C6H18N2O10Te2V2 (#14) | r²SCAN+U+rVV10 | nearest neighbours (N–H) 1.03 Å | nearest neighbours (H–C) 1.09 Å | nearest neighbours (V–O) 1.63 Å | nearest neighbours (H–O) 1.79 Å | nearest neighbours (O–Te) 1.90 Å